Compound  Space group  Method  Remark  Result
Er₂O₂(CN₂)  No. 164  G0W0@r2SCAN, before the exciton  4f levels left out  computed band gap by G0W0, before the exciton 6.01 eV
Sc₁₀Zr₅Ru₁₀Ag₉Si  No. 79  PBEsol  -  shear modulus 61 GPa; Young's modulus 160 GPa